Relaxed structures from a DFT study of vanadium (V, which isn't a vacancy) on Sn's site in SnO2 (P42/mnm)

They can include metastable forms and reference structures, such as a clean host or a free molecule. Learned potentials proposed many of the starting structures, and made any amorphous part.

A periodic cell (O80Sn39V, charge -1, net moment 2 μB), relaxed in HSE06:
120
Lattice="9.5191 -4.7596 -6.4013 -4.7596 -9.5191 6.4013 -9.5191 4.7596 -6.4013" pbc="T T T"
O 0.912 -0.916 -11.218
O 1.45 -3.309 -9.598
O -1.464 -1.456 -9.593
Sn 0 0 -9.642
O -3.303 1.462 -9.596
O -3.836 -5.677 -8.002
O -0.932 -3.84 -8
O 3.825 -3.837 -8
Sn -2.39 -2.374 -8.005
Sn 2.366 -2.378 -8.003
O -3.852 -0.915 -7.997
O 0.916 -0.92 -8.006
O -5.699 0.936 -8.006
O -3.326 -8.09 -6.401
O -1.462 -6.23 -6.401
O 3.302 -6.216 -6.401
Sn -4.761 -4.762 -6.401
Sn -0.014 -4.766 -6.401
Sn 4.761 -4.75 -6.401
O -3.307 -3.299 -6.401
O 1.446 -3.304 -6.401
O 6.202 -3.287 -6.401
O -1.466 -1.457 -6.401
O -6.227 -1.45 -6.401
Sn -4.779 0.024 -6.401
Sn 0 0 -6.401
O -8.053 1.439 -6.401
O -3.299 1.463 -6.401
O -5.672 -8.603 -4.818
O -0.916 -8.608 -4.798
O 3.84 -8.596 -4.804
Sn -7.104 -7.169 -4.803
Sn -2.405 -7.173 -4.817
Sn 2.38 -7.139 -4.802
Sn 7.165 -7.106 -4.817
O -3.836 -5.677 -4.801
O 0.92 -5.683 -4.803
O 5.675 -5.67 -4.798
O -5.673 -3.827 -4.798
O -0.932 -3.84 -4.803
O 3.825 -3.837 -4.803
Sn -7.139 -2.38 -4.8
Sn -2.39 -2.374 -4.798
Sn 2.366 -2.378 -4.8
O -8.606 -0.932 -4.798
O -3.852 -0.915 -4.806
O 0.916 -0.92 -4.796
O -5.699 0.936 -4.797
Sn -7.174 2.409 -4.803
O -1.456 -10.982 -3.195
Sn 0.008 -9.533 -3.198
Sn 4.77 -9.514 -3.203
O -3.295 -8.063 -3.192
O 1.462 -8.065 -3.202
O 6.221 -8.05 -3.214
O -6.209 -6.211 -3.197
O -1.461 -6.228 -3.214
O 3.298 -6.214 -3.202
Sn -9.511 -4.774 -3.204
Sn -4.749 -4.755 -3.198
Sn -0.011 -4.765 -3.203
Sn 4.751 -4.746 -3.198
O -8.057 -3.305 -3.199
O -3.299 -3.291 -3.187
O 1.449 -3.309 -3.204
O -10.98 -1.469 -3.187
O -6.221 -1.454 -3.2
O -1.464 -1.456 -3.21
Sn -9.53 -0.005 -3.198
Sn -4.768 0.014 -3.204
Sn 0 0 -3.16
O -3.303 1.462 -3.206
Sn 2.415 -11.929 -1.598
O 0.939 -10.455 -1.604
O -5.676 -8.599 -1.605
O -0.907 -8.605 -1.595
O 3.846 -8.587 -1.603
Sn -7.126 -7.141 -1.601
Sn -2.369 -7.145 -1.603
Sn 2.38 -7.139 -1.601
O -8.585 -5.682 -1.599
O -3.827 -5.68 -1.598
O 0.913 -5.692 -1.603
O -10.435 -3.849 -1.604
O -5.679 -3.836 -1.598
O -0.924 -3.842 -1.601
Sn -11.924 -2.413 -1.585
Sn -7.139 -2.38 -1.599
Sn 2.345 -2.35 -1.598
Sn -2.355 -2.346 -1.585
O -8.6 -0.924 -1.598
O -3.844 -0.911 -1.603
O 0.912 -0.916 -1.584
O -1.46 -10.982 0
O 3.294 -10.958 0
Sn 0.019 -9.543 0
O -3.293 -8.062 0
O 1.467 -8.069 0
O -10.962 -6.232 0
O -6.205 -6.216 0
O -1.452 -6.22 0
Sn -9.52 -4.769 0
Sn -4.745 -4.753 0
Sn 0.002 -4.757 0
O -8.061 -3.303 0
O -3.298 -3.289 0
O -1.433 -1.429 0
V 0 0 0
O 0.939 -10.455 1.604
O -5.676 -8.599 1.605
O -0.907 -8.605 1.595
Sn -7.126 -7.141 1.601
Sn -2.369 -7.145 1.603
O -8.585 -5.682 1.599
O -3.827 -5.68 1.598
O -0.924 -3.842 1.601
O -1.456 -10.981 3.195
O -3.295 -8.063 3.192
O -6.209 -6.21 3.197
O -5.672 -8.603 4.817

A periodic cell (O80Sn39V, net moment 1 μB), relaxed in HSE06:
120
Lattice="9.5191 -4.7596 -6.4013 -4.7596 -9.5191 6.4013 -9.5191 4.7596 -6.4013" pbc="T T T"
O 0.888 -0.891 -11.291
O 1.434 -3.287 -9.61
O -1.453 -1.45 -9.603
Sn 0 0 -9.639
O -3.28 1.447 -9.609
O -3.84 -5.692 -7.996
O -0.936 -3.845 -7.999
O 3.828 -3.836 -8.006
Sn -2.387 -2.375 -8.002
Sn 2.366 -2.378 -8.004
O -3.843 -0.915 -7.999
O 0.915 -0.918 -8.014
O -5.688 0.936 -8.008
O -3.381 -8.143 -6.401
O -1.484 -6.251 -6.401
O 3.301 -6.216 -6.401
Sn -4.762 -4.756 -6.401
Sn -0.016 -4.769 -6.401
Sn 4.753 -4.748 -6.401
O -3.304 -3.3 -6.401
O 1.444 -3.303 -6.401
O 6.203 -3.289 -6.401
O -6.224 -1.451 -6.401
O -1.461 -1.457 -6.401
Sn -4.771 0.019 -6.401
Sn 0 0 -6.401
O -8.052 1.439 -6.401
O -3.294 1.461 -6.401
O -5.648 -8.629 -4.889
O -0.931 -8.612 -4.806
O 3.846 -8.595 -4.803
Sn -7.114 -7.159 -4.811
Sn -2.405 -7.172 -4.809
Sn 2.38 -7.139 -4.801
Sn 7.165 -7.107 -4.809
O -3.84 -5.692 -4.807
O 0.913 -5.684 -4.803
O 5.691 -5.667 -4.806
O -5.672 -3.831 -4.796
O -0.936 -3.845 -4.804
O 3.828 -3.836 -4.797
Sn -7.139 -2.38 -4.8
Sn -2.387 -2.375 -4.801
Sn 2.366 -2.378 -4.799
O -8.607 -0.929 -4.796
O -3.843 -0.915 -4.803
O 0.915 -0.919 -4.788
O -5.688 0.936 -4.795
Sn -7.164 2.4 -4.811
O -1.48 -10.966 -3.207
Sn 0.002 -9.527 -3.199
Sn 4.773 -9.516 -3.202
O -3.306 -8.069 -3.202
O 1.459 -8.064 -3.203
O 6.227 -8.05 -3.211
O -6.194 -6.232 -3.209
O -1.467 -6.229 -3.211
O 3.301 -6.215 -3.203
Sn -9.518 -4.768 -3.202
Sn -4.746 -4.756 -3.2
Sn -0.013 -4.763 -3.202
Sn 4.758 -4.752 -3.199
O -8.06 -3.304 -3.198
O -3.292 -3.291 -3.191
O 1.434 -3.287 -3.193
O -10.987 -1.469 -3.191
O -6.219 -1.455 -3.198
O -1.453 -1.45 -3.2
Sn -9.532 -0.004 -3.2
Sn -4.761 0.008 -3.202
Sn 0 0 -3.164
O -3.28 1.447 -3.194
Sn 2.405 -11.919 -1.591
O 0.928 -10.455 -1.606
O -5.674 -8.601 -1.613
O -0.916 -8.604 -1.598
O 3.847 -8.591 -1.606
Sn -7.125 -7.141 -1.603
Sn -2.373 -7.145 -1.601
Sn 2.38 -7.139 -1.602
O -8.587 -5.684 -1.605
O -3.824 -5.675 -1.597
O 0.912 -5.688 -1.605
O -10.451 -3.853 -1.595
O -5.673 -3.836 -1.598
O -0.919 -3.828 -1.594
Sn -11.924 -2.412 -1.592
Sn -7.139 -2.38 -1.6
Sn 2.355 -2.36 -1.591
Sn -2.354 -2.347 -1.592
O -8.606 -0.924 -1.598
O -3.828 -0.907 -1.595
O 0.888 -0.891 -1.512
O -1.465 -10.981 0
O 3.293 -10.959 0
Sn 0.012 -9.538 0
O -3.299 -8.062 0
O 1.465 -8.068 0
O -10.962 -6.231 0
O -6.204 -6.216 0
O -1.455 -6.219 0
Sn -9.512 -4.771 0
Sn 0.003 -4.763 0
Sn -4.744 -4.75 0
O -8.061 -3.304 0
O -3.275 -3.268 0
O -1.378 -1.376 0
V 0 0 0
O 0.928 -10.455 1.607
O -5.674 -8.601 1.613
O -0.916 -8.604 1.598
Sn -7.125 -7.141 1.603
Sn -2.373 -7.145 1.601
O -8.587 -5.684 1.605
O -3.824 -5.675 1.597
O -0.919 -3.828 1.594
O -1.48 -10.966 3.207
O -3.306 -8.069 3.202
O -6.194 -6.232 3.209
O -5.648 -8.629 4.889

A periodic cell (O80Sn39V, charge +2, net moment 1 μB), relaxed in HSE06:
120
Lattice="9.5191 -4.7596 -6.4013 -4.7596 -9.5191 6.4013 -9.5191 4.7596 -6.4013" pbc="T T T"
O 0.867 -0.879 -11.379
O 1.44 -3.255 -9.621
O -1.449 -1.449 -9.639
Sn 0.041 -0.033 -9.639
O -3.262 1.423 -9.636
O -3.846 -5.724 -7.974
O -0.923 -3.835 -8.004
O 3.84 -3.839 -8.011
Sn -2.37 -2.368 -7.993
Sn 2.39 -2.372 -8.006
O -3.826 -0.92 -8.005
O 0.928 -0.922 -8.016
O -5.668 0.93 -8.008
O -3.366 -8.118 -6.401
O -1.47 -6.223 -6.401
O 3.296 -6.225 -6.401
Sn 4.737 -4.766 -6.401
Sn -4.763 -4.74 -6.401
Sn 0.016 -4.742 -6.401
O -3.295 -3.3 -6.401
O 1.47 -3.293 -6.401
O 6.193 -3.299 -6.401
O -6.212 -1.468 -6.401
O -1.445 -1.454 -6.401
Sn -4.763 -0.001 -6.401
Sn 0 0.001 -6.401
O -8.048 1.44 -6.401
O -3.284 1.44 -6.401
O -5.642 -8.684 -5.031
O -0.945 -8.6 -4.83
O 3.839 -8.609 -4.794
Sn 7.088 -7.192 -4.761
Sn -7.181 -7.114 -4.822
Sn -2.319 -7.088 -4.757
Sn 2.376 -7.142 -4.798
O -3.847 -5.725 -4.829
O 0.912 -5.679 -4.797
O 5.698 -5.69 -4.816
O -5.691 -3.856 -4.798
O -0.923 -3.835 -4.799
O 3.84 -3.839 -4.791
Sn -7.145 -2.378 -4.801
Sn -2.37 -2.368 -4.809
Sn 2.39 -2.372 -4.797
O -8.598 -0.91 -4.798
O -3.826 -0.92 -4.797
O 0.928 -0.922 -4.786
O -5.668 0.93 -4.794
Sn -7.138 2.387 -4.824
O -1.494 -10.944 -3.225
Sn -0.013 -9.51 -3.207
Sn 4.746 -9.542 -3.19
O -3.313 -8.062 -3.238
O 1.445 -8.058 -3.202
O 6.212 -8.084 -3.165
O -6.192 -6.276 -3.234
O -1.455 -6.194 -3.167
O 3.305 -6.226 -3.202
Sn -9.532 -4.751 -3.194
Sn -4.773 -4.783 -3.212
Sn 4.762 -4.77 -3.2
Sn 0.015 -4.735 -3.194
O -8.074 -3.299 -3.199
O -3.307 -3.324 -3.236
O 1.44 -3.255 -3.182
O -6.214 -1.466 -3.199
O -10.974 -1.434 -3.235
O -1.449 -1.449 -3.163
Sn -9.504 0.024 -3.208
Sn -4.757 -0.01 -3.201
Sn 0.041 -0.033 -3.163
O -3.262 1.423 -3.166
Sn 2.338 -11.873 -1.579
O 0.895 -10.431 -1.602
O -5.664 -8.618 -1.643
O -0.944 -8.592 -1.61
O 3.828 -8.615 -1.603
Sn -7.131 -7.168 -1.61
Sn -2.395 -7.142 -1.591
Sn 2.374 -7.138 -1.601
O -8.585 -5.691 -1.618
O -3.841 -5.68 -1.605
O 0.921 -5.67 -1.603
O -10.464 -3.84 -1.572
O -5.68 -3.85 -1.607
O -0.922 -3.809 -1.586
Sn -7.143 -2.383 -1.603
Sn -2.431 -2.432 -1.641
Sn 2.381 -2.373 -1.577
Sn -11.838 -2.328 -1.644
O -8.607 -0.919 -1.604
O -3.821 -0.931 -1.586
O 0.868 -0.879 -1.424
O -1.459 -10.97 0
O 3.289 -10.974 0
Sn -0.022 -9.496 0
O -3.318 -8.061 0
O 1.446 -8.054 0
O -10.95 -6.223 0
O -6.213 -6.247 0
O -1.47 -6.215 0
Sn -9.483 -4.782 0
Sn -4.78 -4.774 0
Sn 0 -4.77 0
O -8.057 -3.308 0
O -3.289 -3.293 0
O -1.418 -1.407 0
V -0.245 -0.137 0
O 0.895 -10.431 1.602
O -5.664 -8.618 1.643
O -0.944 -8.591 1.61
Sn -7.131 -7.168 1.61
Sn -2.395 -7.142 1.591
O -8.585 -5.691 1.618
O -3.841 -5.679 1.605
O -0.922 -3.809 1.586
O -1.495 -10.944 3.225
O -3.313 -8.062 3.238
O -6.192 -6.276 3.234
O -5.642 -8.684 5.03

A periodic cell (O80Sn39V, charge +1), relaxed in HSE06:
120
Lattice="9.5191 -4.7596 -6.4013 -4.7596 -9.5191 6.4013 -9.5191 4.7596 -6.4013" pbc="T T T"
O 0.884 -0.893 -11.318
O 1.432 -3.287 -9.612
O -1.446 -1.435 -9.622
Sn 0.059 -0.065 -9.62
O -3.258 1.428 -9.636
O -3.849 -5.699 -7.991
O -0.932 -3.84 -8.001
O 3.844 -3.845 -8.007
Sn -2.381 -2.374 -8.002
Sn 2.381 -2.399 -8.003
O -3.833 -0.917 -8.002
O 0.931 -0.94 -7.994
O -5.674 0.932 -8.015
O -3.398 -8.151 -6.402
O -1.493 -6.25 -6.402
O 3.297 -6.229 -6.402
Sn -0.015 -4.771 -6.402
Sn 4.75 -4.772 -6.402
Sn -4.758 -4.748 -6.402
O -3.302 -3.297 -6.402
O 1.461 -3.325 -6.402
O 6.199 -3.286 -6.402
O -6.224 -1.458 -6.402
O -1.456 -1.456 -6.402
Sn -4.77 0.012 -6.402
Sn -0.005 0.001 -6.402
O -8.047 1.424 -6.402
O -3.277 1.443 -6.402
O -5.628 -8.66 -5.025
O -0.939 -8.618 -4.82
O 3.837 -8.608 -4.798
Sn -2.404 -7.171 -4.814
Sn -7.185 -7.096 -4.817
Sn 2.37 -7.148 -4.801
Sn 7.163 -7.125 -4.81
O -3.849 -5.699 -4.814
O 0.904 -5.692 -4.804
O 5.702 -5.675 -4.812
O -5.683 -3.84 -4.8
O -0.932 -3.84 -4.804
O 3.844 -3.845 -4.797
Sn -7.147 -2.382 -4.801
Sn -2.381 -2.374 -4.803
Sn 2.381 -2.399 -4.802
O -8.614 -0.934 -4.795
O -3.833 -0.917 -4.802
O 0.931 -0.94 -4.811
O -5.674 0.932 -4.79
Sn -7.161 2.388 -4.817
O -1.492 -10.964 -3.211
Sn -0.021 -9.515 -3.212
Sn 4.77 -9.515 -3.196
O -3.336 -8.075 -3.223
O 1.448 -8.068 -3.202
O 6.231 -8.049 -3.206
O -6.189 -6.258 -3.235
O -1.484 -6.232 -3.214
O 3.3 -6.225 -3.206
Sn -9.54 -4.756 -3.192
Sn -4.75 -4.755 -3.208
Sn -0.015 -4.769 -3.203
Sn 4.762 -4.77 -3.201
O -8.071 -3.309 -3.201
O -3.289 -3.29 -3.197
O 1.432 -3.287 -3.193
O -11.003 -1.472 -3.189
O -6.22 -1.466 -3.197
O -1.446 -1.435 -3.183
Sn 0.059 -0.065 -3.184
Sn -9.534 -0.009 -3.2
Sn -4.757 -0.011 -3.202
O -3.258 1.428 -3.169
Sn 2.334 -11.856 -1.586
O 0.889 -10.426 -1.602
O -5.661 -8.621 -1.641
O -0.95 -8.595 -1.611
O 3.836 -8.6 -1.604
Sn -7.118 -7.159 -1.61
Sn -2.394 -7.135 -1.604
Sn 2.372 -7.141 -1.602
O -8.584 -5.698 -1.617
O -3.84 -5.676 -1.604
O 0.905 -5.693 -1.609
O -10.458 -3.858 -1.583
O -5.682 -3.848 -1.605
O -0.921 -3.833 -1.596
Sn -11.923 -2.411 -1.59
Sn -7.149 -2.389 -1.602
Sn -2.356 -2.365 -1.593
Sn 2.358 -2.372 -1.587
O -8.615 -0.933 -1.599
O -3.817 -0.916 -1.591
O 0.884 -0.893 -1.487
V 4.663 -14.194 -0.001
O -1.46 -10.988 -0.001
O 3.278 -10.96 -0.001
Sn -0.038 -9.498 -0.001
O -3.315 -8.059 -0.001
O 1.446 -8.064 -0.001
O -10.954 -6.246 -0.001
O -6.198 -6.239 -0.001
O -1.469 -6.219 -0.001
Sn -9.503 -4.792 -0.001
Sn -4.758 -4.753 -0.001
Sn 0 -4.772 -0.001
O -8.062 -3.318 -0.001
O -3.277 -3.277 -0.001
O -1.372 -1.374 -0.001
O 0.888 -10.426 1.6
O -5.661 -8.621 1.639
O -0.95 -8.595 1.609
Sn -7.118 -7.159 1.608
Sn -2.394 -7.135 1.602
O -8.584 -5.698 1.615
O -3.84 -5.676 1.602
O -0.921 -3.833 1.594
O -1.492 -10.964 3.209
O -3.336 -8.075 3.221
O -6.189 -6.258 3.233
O -5.628 -8.66 5.023

A periodic cell (O80Sn39V, net moment 1 μB), relaxed in HSE06:
120
Lattice="9.5191 -4.7596 -6.4013 -4.7596 -9.5191 6.4013 -9.5191 4.7596 -6.4013" pbc="T T T"
O 0.889 -0.891 -11.292
O 1.435 -3.288 -9.611
O -1.452 -1.45 -9.604
Sn 0.001 0 -9.64
O -3.279 1.447 -9.609
O -3.839 -5.692 -7.996
O -0.935 -3.845 -8
O 3.828 -3.836 -8.007
Sn -2.386 -2.375 -8.003
Sn 2.366 -2.378 -8.005
O -3.843 -0.916 -8
O 0.915 -0.919 -8.015
O -5.687 0.936 -8.009
O -3.38 -8.144 -6.402
O -1.483 -6.251 -6.402
O 3.302 -6.216 -6.402
Sn -4.761 -4.756 -6.402
Sn -0.015 -4.77 -6.402
Sn 4.754 -4.749 -6.402
O -3.304 -3.3 -6.402
O 1.445 -3.303 -6.402
O 6.203 -3.289 -6.402
O -6.224 -1.451 -6.402
O -1.46 -1.458 -6.402
Sn -4.771 0.019 -6.402
Sn 0.001 0 -6.402
O -8.052 1.439 -6.402
O -3.293 1.461 -6.402
O -5.647 -8.629 -4.89
O -0.931 -8.613 -4.807
O 3.847 -8.595 -4.804
Sn -7.114 -7.16 -4.812
Sn -2.405 -7.172 -4.81
Sn 2.381 -7.14 -4.802
Sn 7.166 -7.107 -4.81
O -3.839 -5.692 -4.808
O 0.914 -5.684 -4.804
O 5.692 -5.667 -4.807
O -5.671 -3.831 -4.797
O -0.935 -3.845 -4.805
O 3.828 -3.836 -4.798
Sn -7.139 -2.38 -4.801
Sn -2.386 -2.375 -4.802
Sn 2.366 -2.378 -4.8
O -8.606 -0.929 -4.797
O -3.843 -0.915 -4.804
O 0.915 -0.919 -4.789
O -5.687 0.936 -4.796
Sn -7.163 2.4 -4.812
O -1.479 -10.966 -3.208
Sn 0.002 -9.527 -3.2
Sn 4.774 -9.516 -3.203
O -3.305 -8.069 -3.203
O 1.46 -8.064 -3.204
O 6.228 -8.05 -3.212
O -6.193 -6.232 -3.21
O -1.467 -6.229 -3.212
O 3.301 -6.215 -3.204
Sn -9.517 -4.768 -3.203
Sn -4.746 -4.756 -3.201
Sn -0.012 -4.763 -3.203
Sn 4.759 -4.752 -3.2
O -8.059 -3.305 -3.199
O -3.291 -3.291 -3.192
O 1.435 -3.288 -3.193
O -10.986 -1.469 -3.192
O -6.218 -1.456 -3.199
O -1.452 -1.45 -3.201
Sn -9.531 -0.004 -3.201
Sn -4.76 0.008 -3.203
Sn 0.001 0 -3.164
O -3.279 1.447 -3.195
Sn 2.406 -11.919 -1.592
O 0.929 -10.455 -1.607
O -5.673 -8.601 -1.614
O -0.915 -8.604 -1.599
O 3.848 -8.591 -1.607
Sn -7.124 -7.141 -1.604
Sn -2.372 -7.145 -1.602
Sn 2.381 -7.14 -1.603
O -8.586 -5.684 -1.606
O -3.823 -5.675 -1.598
O 0.913 -5.688 -1.606
O -10.45 -3.853 -1.596
O -5.672 -3.836 -1.599
O -0.919 -3.828 -1.595
Sn -11.924 -2.413 -1.593
Sn -7.139 -2.38 -1.601
Sn 2.356 -2.36 -1.592
Sn -2.353 -2.348 -1.593
O -8.605 -0.924 -1.599
O -3.827 -0.907 -1.596
O 0.889 -0.891 -1.513
O -1.465 -10.981 -0.001
O 3.294 -10.959 -0.001
Sn 0.013 -9.538 -0.001
O -3.298 -8.062 -0.001
O 1.466 -8.069 -0.001
O -10.961 -6.231 -0.001
O -6.203 -6.217 -0.001
O -1.454 -6.219 -0.001
Sn -9.512 -4.771 -0.001
Sn -4.743 -4.75 -0.001
Sn 0.003 -4.763 -0.001
O -8.06 -3.304 -0.001
O -3.275 -3.268 -0.001
O -1.377 -1.376 -0.001
V 0.001 0 -0.001
O 0.929 -10.455 1.606
O -5.673 -8.601 1.612
O -0.915 -8.604 1.597
Sn -7.124 -7.141 1.602
Sn -2.372 -7.145 1.6
O -8.586 -5.684 1.604
O -3.823 -5.675 1.596
O -0.919 -3.828 1.593
O -1.479 -10.966 3.206
O -3.305 -8.069 3.201
O -6.193 -6.232 3.208
O -5.647 -8.629 4.888

A periodic cell (O80Sn39V, net moment 1 μB), relaxed in HSE06:
120
Lattice="9.5191 -4.7596 -6.4013 -4.7596 -9.5191 6.4013 -9.5191 4.7596 -6.4013" pbc="T T T"
O 0.889 -0.891 -11.291
O 1.435 -3.288 -9.611
O -1.453 -1.45 -9.604
Sn 0.001 0 -9.64
O -3.279 1.447 -9.609
O -3.84 -5.692 -7.996
O -0.935 -3.845 -8
O 3.828 -3.836 -8.007
Sn -2.386 -2.375 -8.003
Sn 2.366 -2.378 -8.005
O -3.843 -0.916 -8
O 0.915 -0.919 -8.015
O -5.687 0.936 -8.009
O -3.38 -8.143 -6.402
O -1.483 -6.251 -6.402
O 3.302 -6.216 -6.402
Sn -4.762 -4.756 -6.402
Sn -0.015 -4.77 -6.402
Sn 4.753 -4.748 -6.402
O -3.304 -3.3 -6.402
O 1.445 -3.303 -6.402
O 6.203 -3.289 -6.402
O -6.224 -1.451 -6.402
O -1.46 -1.458 -6.402
Sn -4.771 0.019 -6.402
Sn 0.001 0 -6.402
O -8.052 1.439 -6.402
O -3.294 1.461 -6.402
O -5.647 -8.629 -4.89
O -0.931 -8.613 -4.807
O 3.847 -8.595 -4.804
Sn -7.114 -7.16 -4.811
Sn -2.405 -7.173 -4.81
Sn 2.38 -7.14 -4.802
Sn 7.165 -7.107 -4.81
O -3.84 -5.692 -4.808
O 0.914 -5.684 -4.804
O 5.692 -5.667 -4.807
O -5.672 -3.831 -4.797
O -0.935 -3.845 -4.805
O 3.828 -3.836 -4.797
Sn -7.139 -2.38 -4.801
Sn -2.386 -2.375 -4.802
Sn 2.366 -2.378 -4.8
O -8.606 -0.929 -4.797
O -3.843 -0.915 -4.804
O 0.915 -0.919 -4.789
O -5.687 0.936 -4.796
Sn -7.164 2.399 -4.811
O -1.479 -10.967 -3.208
Sn 0.002 -9.527 -3.2
Sn 4.773 -9.516 -3.202
O -3.306 -8.069 -3.202
O 1.46 -8.064 -3.204
O 6.228 -8.05 -3.211
O -6.193 -6.232 -3.21
O -1.467 -6.229 -3.212
O 3.301 -6.215 -3.204
Sn -9.517 -4.768 -3.203
Sn -4.746 -4.756 -3.201
Sn -0.013 -4.764 -3.203
Sn 4.759 -4.752 -3.2
O -8.06 -3.305 -3.199
O -3.292 -3.291 -3.192
O 1.435 -3.288 -3.193
O -10.986 -1.469 -3.191
O -6.218 -1.456 -3.199
O -1.453 -1.45 -3.2
Sn -9.532 -0.004 -3.2
Sn -4.761 0.008 -3.203
Sn 0.001 0 -3.164
O -3.279 1.447 -3.195
Sn 2.405 -11.919 -1.592
O 0.929 -10.455 -1.607
O -5.674 -8.601 -1.614
O -0.915 -8.604 -1.599
O 3.848 -8.591 -1.606
Sn -7.125 -7.141 -1.603
Sn -2.372 -7.145 -1.602
Sn 2.38 -7.14 -1.602
O -8.587 -5.684 -1.606
O -3.823 -5.675 -1.598
O 0.913 -5.688 -1.606
O -10.45 -3.853 -1.596
O -5.672 -3.836 -1.599
O -0.919 -3.828 -1.595
Sn -11.924 -2.413 -1.593
Sn -7.139 -2.38 -1.601
Sn 2.355 -2.36 -1.592
Sn -2.354 -2.348 -1.593
O -8.605 -0.924 -1.599
O -3.827 -0.907 -1.596
O 0.889 -0.891 -1.513
O -1.465 -10.981 -0.001
O 3.293 -10.959 -0.001
Sn 0.012 -9.538 -0.001
O -3.298 -8.062 -0.001
O 1.465 -8.069 -0.001
O -10.961 -6.231 -0.001
O -6.203 -6.217 -0.001
O -1.454 -6.219 -0.001
Sn -9.512 -4.771 -0.001
Sn -4.743 -4.75 -0.001
Sn 0.003 -4.763 -0.001
O -8.06 -3.304 -0.001
O -3.275 -3.268 -0.001
O -1.377 -1.376 -0.001
V -0.001 -0.002 -0.001
O 0.929 -10.456 1.606
O -5.674 -8.601 1.612
O -0.915 -8.604 1.597
Sn -7.125 -7.141 1.602
Sn -2.372 -7.145 1.6
O -8.587 -5.684 1.604
O -3.823 -5.675 1.597
O -0.919 -3.828 1.593
O -1.479 -10.966 3.206
O -3.306 -8.069 3.201
O -6.193 -6.232 3.208
O -5.647 -8.629 4.888
